DFT-LDA gives BaCa4Zn(110) [P4/mmm, no. 123] (5.4 Å thick film) (remark: doubtful: it includes the strain energy of another functional's geometry) a surface energy of 0.53 J/m².
DFT (PBEsol) predicts that the (010) surface of Nb11Mo [Cmmm] (6.9 Å film) has a surface energy of 2.38 J/m².
SG4 gives the (110) surface of Pd8AuIn2 [C2/m] (7.7 Å film) (remark: doubtful: it includes the strain energy of another functional's geometry) a surface energy of 1.76 J/m².
r2SCAN+SOC gives Ru4Ir(10-11) [R-3m, no. 166] (6.9 Å thick film) (remark: doubtful: it includes the strain energy of another functional's geometry) a surface energy of 3.15 J/m².
hybrid DFT (HSE06) gives the (100) surface of CsNaPo [P4/nmm] (8.0 Å film) a surface energy of 0.26 J/m².
r2SCAN+rVV10 gives SrNiCu2(10-10) [R-3m, no. 166] (7.1 Å thick film) a surface energy of 1.53 J/m².
PET-OMAD-S (machine-learned potential) predicts that the (11-20) surface of Zr4Sn2CN [P-3m1] (6.6 Å film) has a surface energy of 1.88 J/m².
DFT (PBEsol) predicts that NbV2C2(11-20) [R-3m, no. 166] (10.5 Å thick film) has a surface energy of 3.42 J/m².
PET-MAD-S 1.6 (machine-learned potential) predicts that MgLa2Al(110) [P4/mmm, no. 123] (10.7 Å thick film) has a surface energy of 0.84 J/m².
r2SCAN+rVV10 predicts that the (110) surface of half-Heusler ZrNiGe [F-43m] (6.2 Å film) has a surface energy of 2.50 J/m².
optPBE-vdW predicts that Pb5CdSe6(010) [C2/m, no. 12] (12.8 Å thick film) (remark: doubtful: it includes the strain energy of another functional's geometry) has a surface energy of 0.43 J/m².
r2SCAN+SOC predicts that Pd2AgZn6(10-10) [P-62m, no. 189] (6.4 Å thick film) (remark: doubtful: it includes the strain energy of another functional's geometry) has a surface energy of 1.23 J/m².
HISS predicts that TiCo4Ge6(001) [I-42m, no. 121] (12.7 Å thick film) (remark: doubtful: it includes the strain energy of another functional's geometry) has a surface energy of 1.78 J/m².
DFT-LDA predicts that Ca2Pd2Au3(001) [C2/m, no. 12] (12.8 Å thick film) (remark: doubtful: it includes the strain energy of another functional's geometry) has a surface energy of 1.66 J/m².
DFT (PBEsol) gives the (100) surface of Ba2ThAg2Se5 [C2/m] (12.7 Å film) a surface energy of 0.42 J/m².
DFT-LDA gives MgIr2O6(001) [P42/mnm, no. 136] (4.6 Å thick film) (remark: doubtful: it includes the strain energy of another functional's geometry) a surface energy of 3.55 J/m².
SevenNet-l3i5 (machine-learned potential) predicts that V3CrAl2C2(11-20) [P3m1, no. 156] (7.2 Å thick film) has a surface energy of 2.78 J/m².
hybrid DFT (HSE06) predicts that YPd3Au4(010) [Immm, no. 71] (10.3 Å thick film) (remark: doubtful: it includes the strain energy of another functional's geometry) has a surface energy of 1.22 J/m².
DFT-LDA gives Mg3ZnAl(100) [C2/m, no. 12] (10.4 Å thick film) (remark: doubtful: it includes the strain energy of another functional's geometry) a surface energy of 0.70 J/m².
HSE12s+SOC predicts that LaNi2Al5(010) [Immm, no. 71] (7.0 Å thick film) (remark: doubtful: it includes the strain energy of another functional's geometry) has a surface energy of 1.73 J/m².
DFT (r2SCAN) predicts that the (001) surface of Ag8Al [I4/mmm] (4.1 Å film) has a surface energy of 1.04 J/m².
MS-B86bl predicts that BaSrSi(110) [F-43m, no. 216] (13.6 Å thick film) (remark: doubtful: it includes the strain energy of another functional's geometry) has a surface energy of 0.48 J/m².
r2SCAN+rVV10 predicts that TiCoGe2(100) [P4/nmm, no. 129] (7.4 Å thick film) has a surface energy of 2.00 J/m².
DFT (PBEsol) predicts that the (11-20) surface of MoRu2Co [P-6m2] (6.7 Å film) has a surface energy of 2.96 J/m².
DFT (PBEsol) predicts that NbRu3Ge2(101) [P4/mmm, no. 123] (5.7 Å thick film) has a surface energy of 2.22 J/m².
PET-OMat-S (machine-learned potential) gives the (001) surface of VPd [P4/nmm] (11.9 Å film) a surface energy of 1.39 J/m².
hybrid DFT (HSE06) gives Ta4Rh5In(110) [P4/mmm, no. 123] (4.1 Å thick film) (remark: doubtful: it includes the strain energy of another functional's geometry) a surface energy of 2.29 J/m².
DFT-LDA gives RuCo2Ag(11-20) [P3m1, no. 156] (6.6 Å thick film) (remark: doubtful: it includes the strain energy of another functional's geometry) a surface energy of 2.65 J/m².
r2SCAN+D4 gives In2Al2NP3(11-20) [P3m1, no. 156] (9.6 Å thick film) (remark: doubtful: it includes the strain energy of another functional's geometry) a surface energy of 0.82 J/m².
DFT (PBEsol) gives Y3FeAl3Sn2(10-10) [P-62m, no. 189] (18.6 Å thick film) a surface energy of 1.21 J/m².
DFT (r2SCAN) gives AlSn4(001) [Ccce, no. 68] (6.6 Å thick film) (remark: doubtful: it includes the strain energy of another functional's geometry) a surface energy of 0.43 J/m².
DFT (PBEsol) predicts that Ti5Se4(110) [I4/m, no. 87] (20.3 Å thick film) has a surface energy of 0.65 J/m².